Simulation summary

| formula | system | theory | remark | result |
|---|---|---|---|---|
| wurtzite ZnO(10-10) hydroxylated to 3.0 terminal and 3.0 bridging OH plus 3.0 adsorbed H₂O per nm² | surface Zn atom (bonded to 3 O, and to Cl of the adsorbate; 1.6 Å below the adsorbate-free surface's top heavy atom) beside reacted MoO2Cl2 (split into ClHMoO3 (with OH from the slab, with no bond to the surface) and Cl (on Zn)), θ = 0.75 nm⁻² | PBEsol ΔSCF on r2SCAN+rVV10 geometries | its lab check passed, but had no case like this; its calibration, in a metal, may not carry over; other products may be lower | Zn 2p3/2 core-level binding energy (CLBE, from the surface's pre-adsorption vacuum level, aligned to one measured peak) 1026.11 eV |
| bare InP(110) | Zn atom (in C2H5Zn; bonded to C, and to P of the surface) of the adsorbed product of the step ZnEt2 → ZnEt* + Et*, coverage 0.68 per nm² | HSE06 ΔSCF on r2SCAN+rVV10 geometries | its lab check passed, but had no case like this; its calibration, in a metal, may not carry over; the product may have lower forms | Zn 2p3/2 core-level binding energy (CLBE, from the surface's pre-adsorption vacuum level, aligned to one measured peak) 1027.52 eV |
| pristine Co(0001) | Zn atom (bonded to 3 Co of the surface) of the adsorbed product of the step ZnEt* → Zn* + Et* (earlier: ZnEt2 dissociates at its bond to Et), θ = 1.19 nm⁻² | RPBE ΔSCF on r2SCAN+rVV10 geometries | its lab check passed, but had no case like this; its calibration, in a metal, may not carry over; the product may have lower forms | binding energy of the Zn 2p3/2 photoemission line (zero at the Fermi level, calibrated using one measured line) 1021.29 eV |
| hydroxylated m-HfO₂(-111) slab with 2.3 singly coordinated and 2.3 bridge-bonded OH groups per nm² of surface | Zn atom (bonded to 2 C, and to O and Hf of the surface) of intact adsorbed ZnMe2, θ = 0.76 nm⁻² | PBEsol ΔSCF on r2SCAN+rVV10 geometries | its lab check passed, but had no case like this; its calibration, in a metal, may not carry over | Zn 2p3/2 core-level binding energy (CLBE, from the surface's pre-adsorption vacuum level, aligned to one measured peak) 1026.71 eV |
| bare zinc-blende ZnS(110) | surface Zn atom (bonded to 3 S, and to O of the adsorbate; 0.3 Å below the adsorbate-free surface's top heavy atom) beside intact adsorbed MeOH, θ = 0.82 nm⁻² | HSE06 ΔSCF on r2SCAN+rVV10 geometries | its lab check passed, but had no case like this; its calibration, in a metal, may not carry over | Zn 2p3/2 core-level binding energy (CLBE, from the surface's pre-adsorption vacuum level, aligned to one measured peak) 1027.19 eV |
| α-cristobalite SiO₂(101) surface with 4.9 single silanol groups per nm² | Zn atom (in CH3O3Zn; bonded to 2 O, and to 2 O of the surface) of the adsorbed product of the step O-ZnMe* + O3 → O-Zn(OOOMe)* (earlier: ZnMe2 binds at O-H and loses Me as CH4), θ = 0.61 nm⁻² | HSE06 ΔSCF on r2SCAN+rVV10 geometries | its lab check passed, but had no case like this; its calibration, in a metal, may not carry over; the product may have lower forms | Zn 2p3/2 core-level binding energy (CLBE, from the surface's pre-adsorption vacuum level, aligned to one measured peak) 1028.37 eV |